(100)-oriented Si0.5Ge0.5 with a bare surface (tilted dimers, p(2×2) superstructure), Sn atom (in C6H18N3Sn; bonded to 3 N, and to Ge of the surface) of reacted Sn(NMe2)4 (split into C6H18N3Sn (on Ge and Si) and C2H6N (on Si)), adsorbed at a surface density of 0.82 × 10¹⁴ per cm² by r2SCAN+rVV10 (remark: one random arrangement of the alloy; other products may be lower) => min. Sn-N bond distance 2.03 Å, maximum bond distance r_max(Sn–N) 2.36 Å, tin–germanium bond distance to the surface 2.66 Å, perpendicular height above the outermost heavy atom of the adsorbate-free substrate 1.8 Å